DFT results

compound	space group	functional	result
tetragonal Au₂AgGe	P4/mmm, #123	DFT-r2SCAN	Au 5d electron count per atom (filled states) 9.7; E_F-referenced center of mass of the occupied Au 5d partial DOS -4.53 eV; Ag 4d electron count per atom (filled states) 9.8; E_F-referenced center of mass of the occupied Ag 4d partial DOS -4.73 eV; Ge 4s electron count per atom (filled states) 1.8; E_F-referenced center of mass of the occupied Ge 4s partial DOS -7.92 eV
cubic Sr₂AlVO₆	Fm3̄m, #225	DFT-r2SCAN	Al 3p electron count per atom (filled states) 0.6; centre of gravity of the occupied Al 3p states with respect to the top of the valence band -4.29 eV; V 3d electron count per atom (filled states) 2.9; centre of gravity of the occupied V 3d states with respect to the top of the valence band -4.02 eV; O 2p electron count per atom (filled states) 5.1; centre of gravity of the occupied O 2p states with respect to the top of the valence band -2.53 eV
orthorhombic La₃NiSi₂	Pnma, #62	DFT-r2SCAN	La 5d electron count per atom (filled states) 2.1; E_F-referenced center of mass of the occupied La 5d partial DOS -1.98 eV; La 4f electron count per atom (filled states) 0.2; E_F-referenced center of mass of the occupied La 4f partial DOS -1.38 eV; Ni 3d electron count per atom (filled states) 8.8; E_F-referenced center of mass of the occupied Ni 3d partial DOS -1.96 eV
SrUBr6	C2/c	r2SCAN+rVV10	U 6d electron count per atom (filled states) 2.2; U 5f electron count per atom (filled states) 2.8; centre of gravity of the occupied U 5f states with respect to the top of the valence band -0.72 eV; Br 4p electron count per atom (filled states) 5.4; centre of gravity of the occupied Br 4p states with respect to the top of the valence band -2.41 eV
orthorhombic CsCeBr₄	Cmcm, #63	r2SCAN+U	Cs 5p electron count per atom (filled states) 6.0; centre of gravity of the occupied Cs 5p states with respect to the top of the valence band -7.53 eV; Ce 5d electron count per atom (filled states) 1.6; Ce 4f electron count per atom (filled states) 1.2; centre of gravity of the occupied Ce 4f states with respect to the top of the valence band -0.14 eV; Br 4p electron count per atom (filled states) 5.5
trigonal Rb₃Bi(PO₄)₂	P3̄m1, #164	DFT-r2SCAN	P 3p electron count per atom (filled states) 1.1; centre of gravity of the occupied P 3p states with respect to the top of the valence band -4.69 eV; O 2p electron count per atom (filled states) 5.1; centre of gravity of the occupied O 2p states with respect to the top of the valence band -2.53 eV
monoclinic Ba₃AgO	C2/m, #12	r2SCAN+rVV10	Ba 5p electron count per atom (filled states) 5.9; E_F-referenced center of mass of the occupied Ba 5p partial DOS -14.28 eV; Ag 4d electron count per atom (filled states) 9.9; E_F-referenced center of mass of the occupied Ag 4d partial DOS -4.77 eV; O 2p electron count per atom (filled states) 5.3; E_F-referenced center of mass of the occupied O 2p partial DOS -3.97 eV
monoclinic Ac₂MgZrO₆	P2₁/c, #14	DFT-r2SCAN	O 2p electron count per atom (filled states) 4.9; centre of gravity of the occupied O 2p states with respect to the top of the valence band -1.49 eV
monoclinic V₄W₂C₃As₃	C2/c, #15	DFT-r2SCAN	As 4s electron count per atom (filled states) 1.6; E_F-referenced center of mass of the occupied As 4s partial DOS -12.23 eV; As 4p electron count per atom (filled states) 3.6; E_F-referenced center of mass of the occupied As 4p partial DOS -4.51 eV
rhombohedral Sc₂Ag₂Zn₁₅	R3̄m, #166	DFT-r2SCAN	Sc 3d electron count per atom (filled states) 2.3; E_F-referenced center of mass of the occupied Sc 3d partial DOS -1.56 eV; Ag 4d electron count per atom (filled states) 9.9; E_F-referenced center of mass of the occupied Ag 4d partial DOS -5.35 eV; Zn 3d electron count per atom (filled states) 10; E_F-referenced center of mass of the occupied Zn 3d partial DOS -7.82 eV
hexagonal TbPdSb	P6₃/mmc, #194	DFT-r2SCAN	Tb 5d electron count per atom (filled states) 2.0; E_F-referenced center of mass of the occupied Tb 5d partial DOS -3.09 eV; Pd 4d electron count per atom (filled states) 9.4; E_F-referenced center of mass of the occupied Pd 4d partial DOS -3.65 eV; Sb 5s electron count per atom (filled states) 1.5; E_F-referenced center of mass of the occupied Sb 5s partial DOS -10.51 eV
monoclinic SrCuAl	C2/m, #12	DFT-r2SCAN	Cu 3d electron count per atom (filled states) 9.8; E_F-referenced center of mass of the occupied Cu 3d partial DOS -3.37 eV; Al 3p electron count per atom (filled states) 2.9; E_F-referenced center of mass of the occupied Al 3p partial DOS -1.81 eV